First-principles data

According to DFT-r2SCAN, Cu3FeNi12 (space group No. 123) has a volume of 10.7 Å³ per atom.

According to DFT-r2SCAN, AuNNi4 (space group No. 15) has a volume of 11.1 Å³ per atom.